Simulation summary

trigonal SnZn3Se5 (space group P3m1) by r²SCAN+rVV10 => ρ_calc 5.50 g cm⁻³, energy above the lowest-energy combination of other phases 25 meV atom⁻¹, cohesive energy (E_coh) 3.12 eV atom⁻¹
hexagonal perovskite Ru2LaBa3O9 by DFT (r2SCAN) => ρ_calc 6.40 g cm⁻³, energy above the lowest-energy combination of other phases -2 meV atom⁻¹, cohesive energy (E_coh) 5.66 eV atom⁻¹
Cr3GeC (space group Cmcm) by DFT-PBEsol => ρ_calc 7.34 g cm⁻³, energy above the lowest-energy combination of other phases 41 meV atom⁻¹, N(E_F) 0.95 per eV per atom
triclinic Ge2WO5 (space group P1) by DFT (r2SCAN) => ρ_calc 5.70 g cm⁻³, energy above the lowest-energy combination of other phases 74 meV atom⁻¹, cohesive energy (E_coh) 5.52 eV atom⁻¹
tetragonal Pd3Nd2Sb4 (space group P4mm) by r²SCAN+rVV10 => ρ_calc 8.69 g cm⁻³, energy above the lowest-energy combination of other phases 43 meV atom⁻¹, N(E_F) 0.48 per eV per atom
rhombohedral In2S3 (space group R-3c) by DFT (r2SCAN) => ρ_calc 4.85 g cm⁻³, cohesive energy (E_coh) 3.46 eV atom⁻¹; vs expt.: In2S3 (I41/amd): density 4.63 g/cm³, cohesive energy 3.45 eV per atom (heats of formation)
trigonal IrInO (space group P-3) by DFT (r2SCAN) => ρ_calc 12.41 g cm⁻³, energy above the lowest-energy combination of other phases 185 meV atom⁻¹, cohesive energy (E_coh) 5.01 eV atom⁻¹, N(E_F) 0.29 per eV per atom
monoclinic Rh2Nb2B3 (space group Cm) by DFT (r2SCAN) => ρ_calc 8.87 g cm⁻³, energy above the lowest-energy combination of other phases 27 meV atom⁻¹, cohesive energy (E_coh) 6.71 eV atom⁻¹, N(E_F) 0.30 per eV per atom
orthorhombic TiSc2Si (space group Pbcm) by DFT (r2SCAN) => ρ_calc 3.44 g cm⁻³, energy above the lowest-energy combination of other phases 23 meV atom⁻¹, cohesive energy (E_coh) 4.88 eV atom⁻¹, N(E_F) 0.54 per eV per atom
orthorhombic InMn6Mo3Si2 (space group Immm) by DFT (r2SCAN) => ρ_calc 7.60 g cm⁻³, cohesive energy (E_coh) 4.02 eV atom⁻¹, N(E_F) 0.714 per eV per atom
triclinic WAg2Ba2Te5 (space group P-1) by DFT (r2SCAN) => ρ_calc 6.83 g cm⁻³, energy above the lowest-energy combination of other phases 80 meV atom⁻¹, cohesive energy (E_coh) 3.76 eV atom⁻¹, N(E_F) 0.13 per eV per atom
monoclinic Sr2ZnO6Se (space group P21/c) by DFT (r2SCAN) => ρ_calc 4.38 g cm⁻³, energy above the lowest-energy combination of other phases 38 meV atom⁻¹, cohesive energy (E_coh) 4.47 eV atom⁻¹
K4Re2OCl10 (space group I4/mmm) by r²SCAN+rVV10 => ρ_calc 3.51 g cm⁻³, energy above the lowest-energy combination of other phases 16 meV atom⁻¹, cohesive energy (E_coh) 3.80 eV atom⁻¹
orthorhombic Co2Cr2V2LiB12 (space group Immm), spin-restricted by DFT (r2SCAN) => ρ_calc 5.30 g cm⁻³, cohesive energy (E_coh) 5.80 eV atom⁻¹, N(E_F) 0.233 per eV per atom
InOF (space group Fddd) by DFT (r2SCAN) => ρ_calc 6.57 g cm⁻³, energy above the lowest-energy combination of other phases -23 meV atom⁻¹, cohesive energy (E_coh) 4.34 eV atom⁻¹; vs expt.: density 6.6 g/cm³
orthorhombic MoCoSrN3 (space group Pna21) by DFT (r2SCAN) => ρ_calc 5.66 g cm⁻³, energy above the lowest-energy combination of other phases 100 meV atom⁻¹, cohesive energy (E_coh) 4.99 eV atom⁻¹, N(E_F) 0.12 per eV per atom
monoclinic TaCuTe3 (space group P2/m) by DFT (r2SCAN) => ρ_calc 7.71 g cm⁻³, cohesive energy (E_coh) 3.99 eV atom⁻¹, N(E_F) 0.359 per eV per atom
orthorhombic Ti2HfO6 (space group Pbcn), spin-restricted by r²SCAN+rVV10 => ρ_calc 6.58 g cm⁻³, cohesive energy (E_coh) 7.27 eV atom⁻¹
triclinic W3Se2S12 (space group P1) by r²SCAN+D4 => ρ_calc 4.48 g cm⁻³, energy above the lowest-energy combination of other phases 50 meV atom⁻¹
tetragonal NbMn2Sb (space group I4/mmm) by DFT (r2SCAN) => ρ_calc 7.83 g cm⁻³, energy above the lowest-energy combination of other phases 163 meV atom⁻¹, cohesive energy (E_coh) 3.91 eV atom⁻¹, N(E_F) 0.51 per eV per atom
trigonal Mn6Mo2C3 (space group P-3m1) by DFT (r2SCAN) => ρ_calc 6.80 g cm⁻³, cohesive energy (E_coh) 4.90 eV atom⁻¹, N(E_F) 0.472 per eV per atom
SrCuScF6 (space group P-31c) by DFT (r2SCAN) => ρ_calc 3.75 g cm⁻³, energy above the lowest-energy combination of other phases 145 meV atom⁻¹, cohesive energy (E_coh) 5.15 eV atom⁻¹
trigonal AuCd2SbS4 (space group P-3m1) by DFT (r2SCAN) => ρ_calc 5.32 g cm⁻³, energy above the lowest-energy combination of other phases 56 meV atom⁻¹, cohesive energy (E_coh) 2.96 eV atom⁻¹
monoclinic Sn2CoO6 (space group P2) by r²SCAN+U+rVV10 => ρ_calc 6.37 g cm⁻³, energy above the lowest-energy combination of other phases 84 meV atom⁻¹
Ca2PtGeP4 (space group P1) by DFT (r2SCAN) => ρ_calc 4.67 g cm⁻³, energy above the lowest-energy combination of other phases 64 meV atom⁻¹, cohesive energy (E_coh) 4.30 eV atom⁻¹
tetragonal GaFeMn2 (space group I4/mmm) by DFT (r2SCAN) => ρ_calc 7.38 g cm⁻³, energy above the lowest-energy combination of other phases 47 meV atom⁻¹, cohesive energy (E_coh) 3.60 eV atom⁻¹, N(E_F) 0.50 per eV per atom
monoclinic FeO (space group C2/m) by DFT (r2SCAN) => ρ_calc 6.23 g cm⁻³, cohesive energy (E_coh) 5.02 eV atom⁻¹, N(E_F) 0.191 per eV per atom; vs expt.: FeO (Fm-3m): density 6 g/cm³ (300 K); FeO (cubic, Fm-3m): cohesive energy 4.8079 eV per atom (0 K)
rhombohedral InZn3Cu3 (space group R-3m) by DFT (r2SCAN) => ρ_calc 7.99 g cm⁻³, energy above the lowest-energy combination of other phases 123 meV atom⁻¹, cohesive energy (E_coh) 2.63 eV atom⁻¹, N(E_F) 0.27 per eV per atom
monoclinic CoHfErSi2 (space group C2/m), spin-restricted by DFT (r2SCAN) => ρ_calc 9.24 g cm⁻³, N(E_F) 0.53 per eV per atom
monoclinic Mo2BaO7 (space group P21/c) by DFT (r2SCAN) => ρ_calc 4.82 g cm⁻³, energy above the lowest-energy combination of other phases 39 meV atom⁻¹, cohesive energy (E_coh) 5.76 eV atom⁻¹
monoclinic SrRbCsSi4 (space group P21) by DFT (r2SCAN) => ρ_calc 2.95 g cm⁻³, energy above the lowest-energy combination of other phases 45 meV atom⁻¹, cohesive energy (E_coh) 3.35 eV atom⁻¹
trigonal Bi4Zn3NiSc (space group P3) by r²SCAN+rVV10 => ρ_calc 8.99 g cm⁻³, energy above the lowest-energy combination of other phases 91 meV atom⁻¹, cohesive energy (E_coh) 2.90 eV atom⁻¹, N(E_F) 0.36 per eV per atom